isolated neutral P–Pb diatomic system, lowest-lying state found, measured from the free-atom dissociation limit by scalar-relativistic r2SCAN (remark: not checked against measurements) → interaction energy (0.3 Å apart) 7294.8 eV, interaction energy (0.35 Å apart) 4932.2 eV, interaction energy (0.4 Å apart) 3444.1 eV, interaction energy (0.45 Å apart) 2457.6 eV, interaction energy (0.5 Å apart) 1793.1 eV, interaction energy (0.6 Å apart) 1018.8 eV
isolated neutral Mn–Ta diatomic system, lowest-lying state found, measured from the free-atom dissociation limit by scalar-relativistic MP2 (remark: not checked against measurements; lacks spin-orbit coupling, which matters here; less sure, as one determinant describes the pair poorly; far from CCSD(T), as second order isn't enough) → interaction energy (1.2 Å apart) 31.26 eV, interaction energy (1.3 Å apart) 12.17 eV, interaction energy (1.4 Å apart) 0.165 eV
isolated neutral He–Pb diatomic system, lowest-lying state found, measured from the free-atom dissociation limit by scalar-relativistic MP2 (remark: not checked against measurements) → interaction energy (0.35 Å apart) 764.0 eV, interaction energy (0.4 Å apart) 542.0 eV, interaction energy (0.45 Å apart) 393.0 eV, interaction energy (0.5 Å apart) 291.1 eV
isolated neutral Tc–Os diatomic system, lowest-lying state found, measured from the free-atom dissociation limit by scalar-relativistic MP2 (remark: not checked against measurements; lacks spin-orbit coupling, which matters here; less sure, as one determinant describes the pair poorly) → interaction energy (1.8 Å apart) -2.053 eV
isolated neutral Lu–Tl diatomic system, lowest-lying state found, measured from the free-atom dissociation limit by scalar-relativistic CCSD(T) (remark: not checked against measurements; lacks spin-orbit coupling, which matters here) → interaction energy (2 Å apart) 5.065 eV, interaction energy (2.2 Å apart) 1.480 eV, interaction energy (2.4 Å apart) -0.281 eV, interaction energy (2.6 Å apart) -1.076 eV
isolated neutral Te–Bi diatomic system, lowest-lying state found, measured from the free-atom dissociation limit by scalar-relativistic MP2 (remark: not checked against measurements) → interaction energy (0.9 Å apart) 606.4 eV, interaction energy (1 Å apart) 385.9 eV, interaction energy (1.1 Å apart) 247.8 eV
isolated neutral Cl–Ga diatomic system, lowest-lying state found, measured from the free-atom dissociation limit by scalar-relativistic CCSD(T) (remark: not checked against measurements) → interaction energy (1.1 Å apart) 50.58 eV, interaction energy (1.2 Å apart) 31.97 eV, interaction energy (1.3 Å apart) 19.23 eV, interaction energy (1.4 Å apart) 10.59 eV, interaction energy (1.5 Å apart) 4.824 eV, interaction energy (1.6 Å apart) 1.035 eV
an isolated pair of neutral V and Kr atoms, lowest electronic state found, relative to the separate atoms by scalar-relativistic Hartree-Fock (remark: not checked against measurements) → interaction energy (1.2 Å apart) 61.00 eV, interaction energy (1.3 Å apart) 42.84 eV, interaction energy (1.4 Å apart) 30.33 eV, interaction energy (1.5 Å apart) 21.60 eV, interaction energy (1.6 Å apart) 15.33 eV, interaction energy (1.8 Å apart) 7.748 eV
an isolated pair of neutral Cs and Ta atoms, lowest electronic state found, relative to the separate atoms by scalar-relativistic r2SCAN (remark: not checked against measurements; lacks spin-orbit coupling, which matters here) → interaction energy (2 Å apart) 5.481 eV, interaction energy (2.2 Å apart) 2.048 eV, interaction energy (2.4 Å apart) 0.372 eV, interaction energy (2.6 Å apart) -0.360 eV, interaction energy (2.8 Å apart) -0.797 eV
an isolated pair of neutral Ti and Cu atoms, lowest electronic state found, relative to the separate atoms by scalar-relativistic Hartree-Fock (remark: not checked against measurements) → interaction energy (1.1 Å apart) 49.10 eV, interaction energy (1.2 Å apart) 32.11 eV, interaction energy (1.3 Å apart) 21.58 eV, interaction energy (1.4 Å apart) 14.96 eV, interaction energy (1.5 Å apart) 10.54 eV, interaction energy (1.6 Å apart) 7.513 eV
isolated neutral Te–I diatomic system, lowest-lying state found, measured from the free-atom dissociation limit by scalar-relativistic CCSD(T) (remark: not checked against measurements) → interaction energy (2.4 Å apart) -1.425 eV
isolated neutral H–P diatomic system, lowest-lying state found, measured from the free-atom dissociation limit by scalar-relativistic r2SCAN (remark: not checked against measurements) → interaction energy (0.25 Å apart) 252.4 eV, interaction energy (0.3 Å apart) 178.5 eV, interaction energy (0.35 Å apart) 132.3 eV, interaction energy (0.4 Å apart) 100.7 eV, interaction energy (0.45 Å apart) 77.47 eV, interaction energy (0.5 Å apart) 59.71 eV